Crystal	System	Method	Ta–ligand bond length (N donor) [angstrom]	d_min(Ta–OH) [angstrom]	Length of the longest tantalum–hydroxide bond [angstrom]	Ta–OH2 bond length [angstrom]
aqueous [Ta(NCS)(OH)4(H2O)]	distorted octahedral, singlet, ligand bound by 1 N; ligand, in any protonation state: thiocyanate	B3LYP-D4/C-PCM with no outer waters	2.156	1.913	1.942	2.289